Task: estimate the r2SCAN+D3(BJ)-ATM result for Ga-site Ta (Ta_Ga) in gallium monosulfide (No. 166) (1 of 14 replaced).
Answer: total spin moment ms of the cell 2 μ_B and largest local magnetic moment (spin contribution) 0.978 μ_B

Task: estimate the HSE06 result for Mn-site Sb (Sb_Mn) in sodium lead manganese chloride Na2PbMnCl6 (No. 146) (1 of 4 replaced).
Answer: total spin moment ms of the cell 16 μ_B and largest local magnetic moment (spin contribution) 4.636 μ_B

Q: What does LDA give for Ga-site Rh (Rh_Ga) in zinc-blende gallium mononitride (1 of 16 replaced)?
A: The total spin moment ms of the cell is 2.001 μ_B and the largest local magnetic moment (spin contribution) is 1.020 μ_B.

Task: estimate the r2SCAN result for Mo-site Nb (Nb_Mo) in lanthanum molybdenum oxide La2MoO5 (No. 87) (1 of 4 replaced) (remark: doubtful).
Answer: total spin moment ms of the cell 1 μ_B

Task: estimate the r2SCAN+rVV10 result for Mg-site Li (Li_Mg) (site 1 of 2) in magnesium cobalt tungsten oxide Mg2CoWO6 (No. 146) (1 of 8 replaced).
Answer: total spin moment ms of the cell 13 μ_B

Task: estimate the PBEsol result for Pb-site Ga (Ga_Pb) in cotunnite (plumbous chloride) (1 of 8 replaced).
Answer: total spin moment ms of the cell 1 μ_B and largest local magnetic moment (spin contribution) 0.267 μ_B

Task: estimate the PBEsol result for Ge-site Ni (Ni_Ge) in α-quartz germanium(IV) oxide (No. 152) (x_Ni = 16.7%).
Answer: total spin moment ms of the cell 4 μ_B and largest local magnetic moment (spin contribution) 1.967 μ_B

Q: What does SCAN give for Br-site Te (Te_Br) in ordered LiCl0.5Br0.5 (No. 115) (1 of 8 replaced)?
A: The total spin moment ms of the cell is 1 μ_B and the largest local magnetic moment (spin contribution) is 0.452 μ_B.

Task: estimate the r2SCAN result for Br-site Te (Te_Br) in a sheet of ordered ScOCl0.5Br0.5 (1 of 4 replaced).
Answer: total spin moment ms of the cell 1 μ_B and largest local magnetic moment (spin contribution) 0.592 μ_B

Q: What does r2SCAN give for O-site Cl (Cl_O) in uranium oxide telluride (No. 129) (1 of 8 replaced)?
A: The total spin moment ms of the cell is 17.01 μ_B and the largest local magnetic moment (spin contribution) is 2.201 μ_B.

Q: What does r2SCAN give for Bi substituting for S (site 1 of 3) in Ag2CdSiS4 (Pmn21) (1 in 16)?
A: The total spin moment ms of the cell is 1 μ_B and the largest local magnetic moment (spin contribution) is 0.260 μ_B.

Q: What does OFR2 give for Sc-site Zr (Zr_Sc) in ScSi2TaO8 (No. 82) (1 of 4 replaced)?
A: The total spin moment ms of the cell is 0.998 μ_B and the largest local magnetic moment (spin contribution) is 0.193 μ_B.